Computed values

Compound	Symmetry	System	Method	Remark	Result
(101)-oriented α-cristobalite SiO2 with a single-silanol surface concentration of 4.9 × 10¹⁴ cm⁻²	-	N atom (in C4H11NSi; bonded to 2 C and Si; accepting an H bond from O) of the adsorbed product of the step O-SiH2(NEt2)* + H → O-SiH(NEt2)* + H2 (earlier: SiH2(NEt2)2 binds at O-H and loses NEt2 as HNEt2), adsorbate coverage of 0.61 per nm²	r2SCAN on r2SCAN+rVV10 geometries	the product may have lower forms	Bader charge of N (ground state) -1.52 e; Bader charge of N (with the core hole, counting its charge) -1.33 e; adsorbate's gain of Bader electrons with the core hole (which overstates the charge transfer) 0.14
bare Mo(110)	-	surface Mo atom (bonded to 10 Mo, and to O and S of the adsorbate; 0.2 Å above the adsorbate-free surface's top heavy atom) beside reacted SOCl2 (split into S (on Mo), O (on Mo) and 2 × Cl (on Mo)), coverage 0.89 per nm²	RPBE ΔSCF on r2SCAN+rVV10 geometries	other products may be lower	core-level Mo 3d5/2 binding energy (from the Fermi level, calibrated to one measured line) 228.07 eV; core-level Mo 3d5/2 binding-energy shift (relative to the substrate's own line) 0.17 eV
RuCp2 adsorbed on Si(100)-(2×1), with one F on each dimer atom	-	molecularly adsorbed at 0.85 per nm²	HSE06-D3//r2SCAN+rVV10	not checked against measurements; the gap nearly closes, so it's sensitive to the cell and method	adsorption energy (negative if bound) -0.38 eV
gaseous MoO(NMe2)2⁻	-	doublet, anion of: bis(dimethylamido)oxomolybdenum	B2GP-PLYP-D3(BJ)//ωB97X-D3(BJ)	-	electronic energy of the quartet relative to the doublet 0.36 eV
180° DW on (100) in tetragonal PbTiO3	-	with a and b clamped to SrTiO3	LDA on r2SCAN+rVV10 geometries	not checked against measurements	wall energy 185.2 mJ/m²
HfO2	Pca21	interstitial Cr	DD-RSH-CAM	-	distance from the Cr atom to its nearest neighbour, O (charge +4) 1.84 Å; distance from the Cr atom to its nearest neighbour, O (charge +3) 1.88 Å; distance from the Cr atom to its nearest neighbour, O (charge +2) 1.91 Å; distance from the Cr atom to its nearest neighbour, O (charge +1) 1.93 Å; distance from the Cr atom to its nearest neighbour, O (charge 0) 1.94 Å
polar Pca2₁ ZrO2 with cation-site Sc and anion-site F fractions of 6.25% and 3.12% respectively	-	fully relaxed, single Zr30Sc2O62F2 SQS	r2SCAN+rVV10	-	density 5.908 g/cm³; effective polar phonon frequency 309 cm-1
decomposition of adsorbed CH3C to adsorbed CH3 and adsorbed atomic carbon on Hf/N-terminated HfN(100)	-	-	rev-vdW-DF2	not checked against measurements; the program warned about an electronic state	reaction energy (each species adsorbed separately) -0.13 eV
amorphous InGaZnO4 (cooled at 3 K/ps)	-	metal atom (of those within 4 Å) whose 1s level changes most at an O vacancy (charge +2)	LAK ΔSCF on r2SCAN geometries	not checked against measurements; a learned potential made the glass; some sites aren't minima in HSE06; some sites include a lasting rearrangement of the glass	scatter (1σ) of the core-level Ga 2p binding-energy shift (over 6 sites where that is Ga) 0.52 eV
pristine Cu(111)	-	reaction [C4H9S]* + AlMe2(OiPr) → Me* + [C4H9S]AlMe(OiPr) (AlMe2(OiPr) = isopropoxodimethylaluminium) at a full inhibitor layer of butanethiol (bound by BuSH → C4H9S* + ½ H2; 6.1 per nm²), less one molecule per cell,, 1.48 nm² supercell	rev-vdW-DF2//r2SCAN+rVV10	not checked against measurements; the separated products may be too high	reaction energy (from the separated reactants to the separated products) 0.89 eV
polar Pca2₁ ZrO2 with cation-site Gd and anion-site F fractions of 6.25% and 3.12% respectively	-	no applied stress, one quasirandom Zr30Gd2O62F2 supercell, single-domain homogeneous reversal, Pbcm-mediated, O crossing from one side of the cation planes to the other	HSE06 on r2SCAN+rVV10 geometries	not checked against measurements	switching barrier 166.9 meV per formula unit
MoO2Cl adsorbed on the Si-terminated (112) surface of tetragonal MoSi2	-	-	detailed balance with unit sticking on optB88-vdW//rev-vdW-DF2	the same calculation in rev-vdW-DF2 missed its lab check on binding energies; the surface itself rearranges	log10 of the desorption rate constant in s⁻¹ (200 °C) -30.9; log10 of the desorption rate constant in s⁻¹ (300 °C) -22.3; log10 of the desorption rate constant in s⁻¹ (400 °C) -16.3
V_O near the SiO2/4H-SiC(11-20) interface	-	d = 4.7 Å from interface 2 into a-SiO2, local coordination 2 × Si	TASK	one site in one model; not converged with the cell's size; the same calculation in HSE06 missed its lab check	effective correlation energy U (charge +1) -1.95 eV
interstitially incorporated Cu in amorphous Ta3N5	-	charge q = +1, average of all cells	HSE06 on r2SCAN geometries	not checked against measurements; a learned potential made the glass; a lower path may be missing	barrier to migrate 10 Å from its lowest site 1.90 eV
3C-SiC (F-43m) with N on 6.25% of the C sites (3.0×10²¹ cm⁻³)	-	periodic array of neutral dopants, at the undoped r2SCAN lattice, no spin-orbit coupling	HSE06 on r2SCAN geometries	this method missed its lab check	calculated change in the band gap (undoped host with as many electrons in jellium) -0.108 eV; optical effective mass (undoped host with as many electrons in jellium) 0.392 m_e; unscreened plasma energy (undoped host with as many electrons in jellium) 3.26 eV
the gas-phase dissociative ionization e⁻ + SeMe → Se⁺ + CH3 + 2 e⁻	-	-	PBE0-D3(BJ)//ωB97X-D3(BJ)	not checked against measurements	thermochemical threshold energy at 0 K 12.46 eV
the aqueous cleavage of the Si-N bond of SiH(NH2)2-NHSiH3 (a cluster model of hydrogen-rich nitride or polysilazane) by water	-	3 further explicit waters, in pure water, associative path	DLPNO-CCSD(T)/CBS//B3LYP-D4 plus ωB97M-V/SMD solvation	this method missed its lab check	Gibbs energy of the fourth transition state relative to the separated reactants (Si-N breaks, 25 °C) 16.3 kJ/mol; Gibbs energy of the product complex relative to the separated reactants (25 °C) -42.1 kJ/mol
adsorption of Ni(acac)2 on hydroxylated α-Al2O3(0001) carrying 15.3 bridging OH per nm²	-	molecularly adsorbed at 0.73 per nm²	ωB97M-V//r2SCAN+rVV10	not checked against measurements	adsorption energy (negative if bound) -1.81 eV
Heusler Cu2TiAl	-	-	RPBE	not checked against measurements	electron-phonon coupling constant λ 0.273; transport electron-phonon coupling constant λ_tr 0.314; logarithmic average phonon energy ω_log 16.0 meV
CHICO/Ru(0001) adsorption system	-	-	detailed balance with unit sticking on rev-vdW-DF2	this method missed its lab check on binding energies; some starts fell apart, so it may be short-lived	log10 of the desorption rate constant in s⁻¹ (200 °C) -16.3; log10 of the desorption rate constant in s⁻¹ (300 °C) -10.3; log10 of the desorption rate constant in s⁻¹ (400 °C) -6.1
amorphous-phase Ga2O3	-	Ga atom (bonded to 5 O; 3.96 Å from the defect) at an O vacancy (charge +2; the missing O was bonded to 3 Ga; nearest metals Ga at 2.3 Å, Ga at 2.4 Å, Ga at 2.7 Å, Ga at 3.0 Å and Ga at 3.3 Å)	HSE06 on r2SCAN geometries	such values missed their lab check; a learned potential made the glass	quadrupole coupling C_Q of ⁷¹Ga -22.0 MHz
reaction [Mo(H2O)6]³⁺ ⇌ [Mo(OH)(H2O)5]²⁺ + H⁺ in aqueous solution	-	-	PBE0-D3(BJ)/SMD//B3LYP-D4 with 12 explicit outer waters	the same calculation in ωB97M-V/SMD missed its lab check; the method's mean absolute error on like measurements is 2.2 log units	pKa at 25 °C -1.2
pre-reaction complex of the gas-phase ligand exchange SiH2Cl2 + Al(C2H5)3 → SiHCl2CH2CH3 + AlH(C2H5)2	-	multiplicity: singlet	ωB97X-D3(BJ)	-	Al-H distance (bond that the reaction forms) 3.73 Å; Al-H Mayer bond order (bond that the reaction forms) 0.00
Ru-site S at the commensurate RuAl(110)/TiN(111) heterointerface, Ti-terminated on the TiN side	-	areal solute density 1/1.64 nm⁻², commensurate 13:21 surface cells, θ = 11.3°, ε(TiN) = 1.7%, -1.2%	RPBE	the same calculation in r2SCAN missed its lab check; an idealized interface, with no sites tried inside the TiN; the conductor would break within itself first	Rice-Wang change in the work of separation per solute atom (negative if embrittling) (solute on the RuAl fracture surface) -1.37 eV